Simulation summary

a free-standing (0001) film of 8 cation layers cut from layered hexagonal (P63/mmc) AlN, indexed on a 3.3 × 3.3 × 4.1 Å cell, bare | one-shot HSE06 on r2SCAN+rVV10 orbitals and geometries (remark: this method missed its lab check; the k-mesh can miss a band edge) | ionization energy from the bulk VBM averaged over both surfaces: 5.58 eV
wurtzite GaN [P63mc], vacancy of Ga next to a vacancy of N, charge +2, spin 1, about Cs symmetry, nucleus: Ga with 4 N at 1.92 to 1.95 Å, 1.92 Å from the atom with the most spin, mean of 2 alike | HSE06 hybrid DFT (remark: the isotropic part lacks core polarization) | smallest-magnitude principal value of the ⁶⁹Ga hyperfine tensor: -52.2 MHz | middle principal value of A(⁶⁹Ga) by magnitude: -53.1 MHz | principal value of A(⁶⁹Ga) with the greatest magnitude: -54.2 MHz
Mg and Ti co-doped wurtzite GaN (16.7% and 16.7% of cation sites, respectively), (0001) film at 0% biaxial strain, one quasi-random Ga32Mg8Ti8N48 cell | r2SCAN+rVV10 (remark: not checked against measurements) | static dielectric constant perpendicular to c at fixed strain: 10.77 | static k value along c at fixed strain: 12.48
Co [P63/mmc], randomly placed interstitial H atoms, 12.0 per 100 lattice sites, begun with parallel moments, atoms at rest, averaged over directions | PBEsol + Kubo-Greenwood (remark: not checked against measurements; the extrapolation to zero broadening is over 20% unsure; functionals differ widely on it) | spin-up residual resistivity (spin parallel to the initial moments): 22 μΩ-cm | residual resistivity ρ_↓ of the spin channel antiparallel to the initial magnetic moments: 17 μΩ-cm
amorphous In$_{2}$O$_{3}$, O atom (bonded to 4 In at 2.22 to 2.47 Å), defect-free, quenched sample 4 | HSE06 on r2SCAN geometries (remark: such values missed their lab check; a learned potential made the glass) | ¹⁷O C_Q: -2.94 MHz
cobalt monosilicide [P2$_{1}$3], isolated [100] nanowire with a diameter of 0.43 nm, made, 6 atoms per repeat, as Co3Si3 | PBEsol on rescaled r2SCAN geometries (remark: this method missed its lab check on elements' work functions; partly reconstructed from the ideal cut) | work function Φ: 4.69 eV
α-titanium [P6$_{3}$/mmc] | LAK (remark: not checked against measurements; the lattice has imaginary phonons at 295 K in one or more functionals) | (ρ₀λ)_a, constant mean free path: 13.2 ×10⁻¹⁶ Ω m² | ρ₀λ product along c (constant mean free path approximation): 10.8 ×10⁻¹⁶ Ω m² | ρλ averaged over directions at constant λ: 12.3 ×10⁻¹⁶ Ω m²
B interstitial at the (111) twin boundary in MnP-type NiSi, one solute atom per 1.14 nm² | RPBE (remark: not checked against measurements) | energy of the solute at its most stable segregation site minus that at an interstitial site in bulk NiSi: -1.56 eV
the gas-phase dissociative ionization e⁻ + CrBr → Cr + Br⁺ + 2 e⁻ | r2SCAN-D4//ωB97X-D3(BJ) (remark: not checked against measurements; includes a large, rough spin-orbit shift) | thermochemical reaction threshold ΔE(0 K): 15.09 eV
monoclinic hafnia, F$_\text{O}$–V$_\text{O}$, charge 0, spin 1/2, on the O site with 4 Hf at a mean 2.20 Å and the O site with 3 Hf at a mean 2.08 Å, about C1 symmetry, nucleus: F with 3 Hf at 2.13 to 2.26 Å, part of the defect, 2.21 Å from the atom with the most spin | PBEsol on HSE06 geometries | Voronoi atomic spin population ρ: 0.044 electrons
one absorbed water molecule (undissociated or split into a hydroxyl pair) in an amorphous oxide with cation ratio In:Ga:Zn = 3:1:2, at a site beside a void where it rests at charge 0 as two hydroxyls, with O bonded to Zn at 1.90 Å, Zn at 1.96 Å, and O bonded to Zn at 1.93 Å, Zn at 2.04 Å, Zn at 2.13 Å, Fermi level at the conduction band minimum, against water vapour | HISS (remark: a learned potential made the glass; not checked against measurements, and a related check on crystals missed; without dispersion; one site in one model; includes a lasting rearrangement of the glass) | formation energy in charge state 0: -2.01 eV
silicon-I, Pt$_\text{Si}$–F$_\text{i}$, charge 0, spin 1/2, about Cs symmetry, nucleus: Si with 4 Si at 2.35 to 2.37 Å, 3.81 Å from the atom with the most spin, mean of 2 alike | r2SCAN on HSE06 geometries (remark: sensitive to the k-mesh) | Voronoi atomic spin population ρ: 0.038 electrons